DFT results

* trigonal TeS2 (P-3m1): r2SCAN+rVV10 distance to the convex hull 85 meV atom⁻¹, cohesion energy 2.80 eV/atom, mass per unit volume 4.32 g/cm3, SOC-corrected formation energy 0.100 eV/atom